Simulation summary

amorphous InGaZnO4 of low density (5.53 g/cm³), O atom (bonded to 1 In, 1 Ga and 1 Zn; to 1 In, 1 Ga and 2 Zn without the defect; 3.46 Å from the defect) at interstitial H (charge -1; as a hydroxyl; nearest metals Zn at 2.4 Å, Zn at 2.5 Å, Zn at 2.7 Å, In at 3.2 Å and Ga at 3.3 Å) by r2SCAN (remark: not checked against measurements; a learned potential made the glass; it may ionize in a larger cell; metals trap two of the electrons, and in HSE06 such forms are almost never as stable as charge +1; includes a lasting rearrangement of the glass; without the cell's charged background, about 0.2 eV higher per unit of positive charge; with the core hole its sign may differ) → O 1s BE shift (initial state only) vs. mean O BE of the defect-free film -0.10 eV, O 1s binding energy shift without final-state effects, relative to the same atom in the absence of the defect -0.36 eV